| crystal | symmetry | system | method | remark | result |
|---|---|---|---|---|---|
| CuPdV3 | I4mm | neutral copper vacancy, 25-atom supercell | r2SCAN meta-GGA | - | density of states within about 0.4 eV of the Fermi level 0.897 states/eV per atom |
| uranium difluoride dioxide (UO2F2) | - | selenium-on-fluorine substitution in a sheet, on 1 of 14 sublattice sites | r2SCAN meta-GGA | - | net spin moment of the cell 1 μB; largest spin moment on one atom 0.623 μB |
| Ti3MnC2As2 | P3m1 | boron-on-carbon substitution (next to 3 Mn and 3 Ti), on 1 of 8 sublattice sites | r2SCAN+rVV10 | doubtful: it includes the strain energy of another functional's geometry | substitution energy 0.3 eV |
| Ga2Zn2Ca2Sr | R-3m | - | HSE06 hybrid DFT | doubtful: it includes the strain energy of another functional's geometry | formation energy -0.4 eV/atom |
| Cu2Ni7La3 | C2/m | - | r2SCAN meta-GGA | - | lattice constant a 8.787 Å; lattice constant b 5.077 Å; lattice constant c 8.746 Å; density 8.626 g/cm³; mean distance to the nearest neighbour 2.595 Å; β of the conventional cell 109.6 ° |
| CuAsO4 | I-4 | - | DD-r2SCANH | - | calculated widest gap near the Fermi level 3.134 eV; calculated gap between filled and empty levels 2.588 eV |
| InCa2 | Pnma | - | rev-vdW-DF2 | - | calculated band gap 0.0 eV |
| In5AuLa | P4/mmm | neutral indium on the lanthanum site, 28 atoms per supercell, pure elements as reference | GGA-PBEsol | - | formation energy 2.6 eV |
| Bi2AuPd3Sb6 | R-3 | - | HSE06 hybrid DFT | - | density of states within about 0.4 eV of the Fermi level 0.347 states/eV per atom |
| α-BiSeO3Cl | - | - | HSE06 hybrid DFT | - | formation energy -1.0 eV/atom |
| SnCd3S4 | P4/mmm | antimony-on-sulfur substitution (next to 5 Cd and 1 Sn), on 1 of 16 sublattice sites | GGA-PBEsol | - | substitution energy 1.8 eV |
| PtSeTe | P-3m1 | neutral platinum vacancy (next to 3 Se and 3 Te), 36-atom supercell | TM | - | density of states within about 0.4 eV of the Fermi level 0.368 states/eV per atom |
| AgRb2Cl7 | C2/m | - | HISS | doubtful | hole mass (harmonic mean over directions) 3.904 m_e |
| titanium monoarsenide (TiAs) | P213 | - | r2SCAN+SOC | - | density of states within about 0.4 eV of the Fermi level 0.474 states/eV per atom |
| CoPTe(001) surface | P213 | thickness t = 5.8 Å | DFT-LDA | - | ionization potential 4.8 eV |
| A15 Mo3Si | Pm-3n | Nb substituting for Si, 25% Nb | HSE06 hybrid DFT | - | density of states within about 0.4 eV of the Fermi level 0.431 states/eV per atom |